Task: estimate the HSEsol result for KCl [Fm-3m, #225] (cell parameters taken from RbCl).
Answer: computed electronic band gap 5.80 eV
Experimentally, unstrained KCl (NaCl type, Fm-3m) has a band gap of 8.5 eV.

Q: What does PW91 give for a sheet of BiSb3Se6?
A: The computed electronic band gap is 0.59 eV.

Task: estimate the HSE06 result for ordered Mg0.25Cd0.25Zn0.5O [Pm, #6].
Answer: computed electronic band gap 2.41 eV

Task: estimate the LDA result for TiCoSi [Pnma, #62] (under uniaxial strain of -3% in the [010] direction).
Answer: computed electronic band gap 0.00 eV

Q: What does GW (G0W0@PBE) give for ordered Hf0.5Zr0.5O2 [P-4m2, #115]?
A: The computed electronic band gap is 5.84 eV.

Q: What does PBE+D3(BJ) give for RbNaLi2O2 [Pmn21]?
A: The computed electronic band gap is 1.70 eV.

Task: estimate the LDA result for Cu2ZnSnS4 [I-42m, #121] (remark: doubtful: so small a gap may close between the k-points).
Answer: computed electronic band gap 0.07 eV

Q: What does HSE06 give for SnTiSi2O8 [I-4m2, #119]?
A: The computed electronic band gap is 4.52 eV.

Task: estimate the GLLB-SC result for PbZrO3 [Amm2] (+1.5% uniaxial strain along [010]).
Answer: computed electronic band gap 4.75 eV

Task: estimate the mBJ result for ScAlN2 [C2/m] (+3% biaxial strain in the (001) plane).
Answer: computed electronic band gap 1.65 eV

Q: What does r2SCAN give for a sheet of TlBr?
A: The computed electronic band gap is 3.55 eV.

Q: What does PBEsol give for HfCoNiSi2 [I-4m2, #119] ((110) biaxial strain, ε = +2.4%)?
A: The computed electronic band gap is 0.00 eV.